DFT results

With r2SCAN ΔSCF on HSE06 geometries, we obtain for a Si atom (bonded to 2 O at 1.63 Å, 1 S at 2.12 Å and 1 Si at 2.31 Å; bonded to the added S; 0.1 Å into the Si from the interface) at a regular Si-Si bond with added S (charge 0; 1.5 Å into the Si from the interface) in a stack of SiO2 on Si(001) (model 3) (remark: atoms' shifts narrowly missed their lab check; one small model of the interface; the frozen core made Si's shifts 12% too large in test molecules) a defect-induced shift in the Si 2p binding energy of the same atom of 0.71 eV.
Calculations on the complex formed by the O interstitial and Se at a substitutional site in Si-I (charge +2, atom: Si with 1 O at 1.60 Å, 2 Si at 2.32 Å and 1 Se at 2.48 Å, 1.6 Å from the defect) with PBEsol ΔSCF on r2SCAN geometries (remark: such values missed their lab check; one k-point can split like atoms by about 0.3 eV; the frozen core may make Si's shifts 10 to 20% too large; less sure, as charge may have moved towards the hole) yield a ΔBE(Si 2p) vs. defect-free bulk of 1.87 eV.